Calculated properties

Q: What does r²SCAN give for N2OTi12 (P312)?
A: The E_f is -0.98 eV atom⁻¹.

Task: estimate the r²SCAN result for Cu3TiZn (Cmcm).
Answer: theoretical E_gap 0.00 eV

Q: What does r²SCAN give for Hf3AuN (Cmcm) (elements: metals)?
A: The minimum anti-site pair energy is 4.18 eV.

Q: What does r²SCAN give for MnO56Si8V15 (R3)?
A: The theoretical density is 3.00 g/cm3, the signed distance to the hull of all other phases (positive above) is 78 meV/atom and the E_coh is 5.90 eV atom⁻¹.

Task: estimate the r2SCAN+rVV10 result for Bi4CdLa2 (P-4m2).
Answer: mean atomic volume 32.1 Å3/atom

Q: What does G0W0 from r2SCAN give for chalcopyrite MgSnAs2 (I-42d)?
A: The theoretical QP gap at the G0W0 level is 1.49 eV.

Q: What does r²SCAN give for a neutral N vacancy in HfZr3N2 (Amm2)?
A: The change in net spin moment caused by a single vacancy is 0.00 μ_B.

Q: What does HSE06 give for Mn2Se6Ta (P-31m)?
A: The theoretical E_gap is 0.00 eV.

Task: estimate the RPBE result for the (103) surface of GdMn2Ge2 (I4/mmm) (slab: large).
Answer: ΔE_H (RPBE) 0.07 eV, ΔE_N (RPBE) 0.07 eV and ΔE_H* − ΔE_N* (RPBE) 0.01 eV

Task: estimate the r²SCAN result for a CuPdY(001) slab (Cmcm).
Answer: surface energy per unit area 1.27 J m⁻²

Task: estimate the r2SCAN+rVV10 result for AgAlO2 (P6_3/mmc).
Answer: E_f -2.22 eV atom⁻¹

Q: What does r²SCAN give for the (012) surface of Pd7Se2 (P21/c)?
A: The hydrogen adsorption energy calculated with the r²SCAN functional is -0.46 eV.

Task: estimate the r2SCAN+rVV10 result for an ordered Y2Te2.5S0.5(001) slab (C2/m).
Answer: surface energy per unit area 0.47 J m⁻²

Task: estimate the r²SCAN result for As3Ti4 (I-43d).
Answer: elongation of the Wulff polyhedron 1, equilibrium crystal shape (ECS) flatness 1, weighted surface energy γ̄ (Wulff shape) 1.346 J m⁻², formation energy E_f of 5 nm NPs -0.825 eV atom⁻¹ and Wulff crystal sphericity 0.96

Task: estimate the r2SCAN+rVV10 result for CsLiTe2Zn (I-4m2).
Answer: E_f -1.05 eV atom⁻¹

Task: estimate the r²SCAN result for Nowotny phase NNb5Si3.
Answer: E_f -0.86 eV atom⁻¹